Calculated properties

| Compound | Space group | Method | DOS effective mass md* of the conduction band [m_e] | Effective DOS Nc (T = 300 K) [cm⁻³] | Separation between the lowest conduction band and the next one of the same spin [eV] | Hole eff. mass [m_e] | Hole density-of-states effective mass [m_e] | Effective DOS Nv (T = 300 K) [cm⁻³] |
|---|---|---|---|---|---|---|---|---|
| Tl2MoCl2F4 | C2/m | r2SCAN+U | 13 | 1.2e+21 | 1.00 | 3.0 | 5.6 | 3.3e+20 |